Compound & Space group & Theory & Result \\
\hline
LaYO₂Br₂ & P4mm, #99 & r²SCAN+rVV10 & hole mass (in the ab plane) 2.2 m_e; hole mass (along c) 1.6 m_e \\
Y₂Co₃NiP₄ & P4̄m2, #115 & r2SCAN meta-GGA & log moment slope with log volume 1.50; hydrostatic bulk modulus 162 GPa \\
La₃Mg₇Ge₄ & C2/m, #12 & r2SCAN meta-GGA & mean interband ε2 from 800 to 2500 nm 29 \\
Sr4N2AtBr & R-3m & r²SCAN+rVV10 & energy above hull 4 meV/atom; density 5.36 g/cm³; formation energy with spin-orbit coupling -1.357 eV/atom \\
SrIn₂As & Amm2, #38 & r²SCAN+rVV10 & interband ε2 (3 eV) 14; interband ε2 (5 eV) 5.2 \\
Zr4Cu & I4/m & r2SCAN meta-GGA & resistivity times mean free path along worst axis 14.9 ×10⁻¹⁶ Ω m² \\
Sr₂TiPt₄Ga₃ & P4̄m2, #115 & r2SCAN meta-GGA & resistivity times mean free path along worst axis 96.9 ×10⁻¹⁶ Ω m² \\
K3Sr2AmO6 & C2/m & r²SCAN shifted to the HSE06 gap & onset of direct absorption at 1 per μm 2.91 eV; theoretical onset above band gap 0.07 eV; onset of direct absorption at 10 per μm 4.27 eV; direct absorption at 589 nm 0.00 per μm; efficiency of an ideal solar cell 0.5 μm thick by direct absorption 3.9 % \\